DFT results

FrAgF5 (C2/m) by MGGAC -> electronic DOS in a window of about ±0.2 eV centered on the Fermi energy 0.077 states/eV per atom
ScGaAl2N4 (P-42m) by MACE-MPA-0 (machine-learned potential) (remark: without LO-TO splitting) -> highest optical phonon frequency at Γ 692 cm-1
YAgTe2 (P2/m) by DFT (PBEsol) -> frequency of the lowest Γ-point optical mode (negative values denote imaginary frequencies) 33.60 cm-1
Sn3SeS5 (R3), -0.75% uniaxial strain along [11-20] by DFT-LDA -> computed direct band gap 1.192 eV